DFT results

model 2 of an O vacancy with added 2 H near the a-SiO2/a-InGaZnO4 interface, within non-crystalline SiO2, 5.7 Å from interface no. 1 by DFT (r2SCAN) (remark: one site in one model; not checked against measurements) => energy required to remove 2 H as free atoms, with the charge staying at 0 5.47 eV, binding energy of 2 H relative to free atoms (positive = bound), with the Fermi level at the conduction band minimum of amorphous InGaZnO4 5.47 eV
defect complex V_O + 2 H near the heterointerface of an amorphous Al2O3 film on amorphous InGaZnO4, within non-crystalline Al2O3, 1.4 Å from interface no. 2 by hybrid DFT (HSE06) (remark: one site in one model; a nearby site is lower; a lower state of another sort isn't counted; a lower structure may be missing; the passivant doesn't stay bonded at the defect; includes a wider rearrangement of the stack; an unsure charge correction; not checked against measurements) => E_bind(2 H) referenced to free atoms, positive for binding, at EF = EV of a-InGaZnO4 10.42 eV, binding energy of 2 H relative to free atoms (positive = bound), with the Fermi level at midgap of amorphous InGaZnO4 7.79 eV
defect complex V_O + 2 H near the heterointerface of an amorphous Al2O3 film on amorphous InGa3Zn2O8, within non-crystalline Al2O3, 5.2 Å from interface no. 1 by hybrid DFT (HSE06) (remark: one site in one model; a lower structure may be missing; not checked against measurements) => energy required to remove 2 H as free atoms, with the charge staying at +2 5.82 eV, binding energy of 2 H relative to free atoms (positive = bound), with the Fermi level at the conduction band minimum of amorphous InGa3Zn2O8 5.82 eV